At the r²SCAN+rVV10 level, the (0001) surface plane of KZnAs (#187) shows a surface energy of 0.56 J/m².
At the r²SCAN, with independent particles level, Au2InGa2 (#194) shows a film's extinction coefficient k at 193 nm of 1.62, a film's refractive index n at 193 nm of 0.94 and a thickness for an optical density of 3 at 193 nm of 70 nm.
At the the Bethe-Salpeter equation (on r²SCAN's bands) level, CaZn2F6 (#162) shows a binding energy of the lowest singlet exciton by the Bethe-Salpeter equation of 2.000 eV, a height of the lowest singlet exciton above the lowest triplet of 349.9 meV, a best-polarised oscillator strength of the first bright exciton of 0.2 per nm³, a total oscillator strength of the first bright exciton of 0.13 per nm³, a separation of the lowest singlet from the first that isn't dark of 264 meV and a height of the first bright exciton above the lowest singlet of 264 meV.
At the HSE06 level, Li3VSe4 (#215) shows a theoretical least direct gap of 2.72 eV.